Computed values

Within r²SCAN with spin–orbit coupling, Co4YGe2 (P4_2/mnm) is found to have a m_orb(Y) for M ∥ c of -0.015 μ_B and an Y orbital moment for magnetization along the a axis of -0.010 μ_B.
Within r²SCAN with spin–orbit coupling, CrMg2F6 (P4_2/mnm) is found to have a Cr orbital moment for magnetization along the a axis of -0.016 μ_B.
MnBa2Se2F2 (P-4m2) was studied in r²SCAN with spin–orbit coupling, where its m_orb(Mn) for M ∥ c equals 0.016 μ_B and its Mn orbital moment for magnetization along the a axis equals 0.014 μ_B.
Within r²SCAN with spin–orbit coupling, Pt6MnNb (P4/mmm) is found to have a m_orb(Mn) for M ∥ c of 0.026 μ_B, a m_orb(Nb) for M ∥ [110] of 0.009 μ_B and a m_orb(Mn) for M ∥ [110] of 0.025 μ_B.
Pt5VGe (P4/mmm) was studied in r²SCAN with spin–orbit coupling, where its m_orb(Ge) for M ∥ c equals -0.003 μ_B and its Ge orbital moment for magnetization along the a axis equals 0.000 μ_B.
Within r²SCAN with spin–orbit coupling, FeNaKO3 (C2/c) is found to have a m_orb(Fe) for M ∥ [1 0 0.96] of 0.001 μ_B and a Fe orbital moment for magnetization along the b axis of 0.008 μ_B.
MnKCs2F6 (I4/mmm) was studied in r²SCAN with spin–orbit coupling, where its Mn orbital moment for magnetization along the a axis equals -0.004 μ_B.
Within r²SCAN with spin–orbit coupling, Mn5Ti4Hf (P4/mmm) is found to have a m_orb(Hf) for M ∥ c of -0.106 μ_B and a Hf orbital moment for magnetization along the a axis of -0.057 μ_B.
Hf6MnSe2 (P-62m) was studied in r²SCAN with spin–orbit coupling, where its m_orb(Mn) for M ∥ c equals -0.005 μ_B and its Mn orbital moment for magnetization along the a axis equals -0.024 μ_B.
Fe2BaP2 (I4/mmm) was studied in r²SCAN with spin–orbit coupling, where its m_orb(Fe) for M ∥ c equals 0.050 μ_B and its m_orb(Fe) for M ∥ [110] equals 0.058 μ_B.
Within r²SCAN with spin–orbit coupling, Fe6Y2Ge3 (P-62m) is found to have a m_orb(Y) for M ∥ c of -0.003 μ_B and an Y orbital moment for magnetization along the b axis of 0.002 μ_B.
ZrMnGe (P4/nmm) was studied in r²SCAN with spin–orbit coupling, where its m_orb(Mn) for M ∥ c equals 0.009 μ_B, its Zr orbital moment for magnetization along the a axis equals -0.012 μ_B and its Mn orbital moment for magnetization along the a axis equals 0.011 μ_B.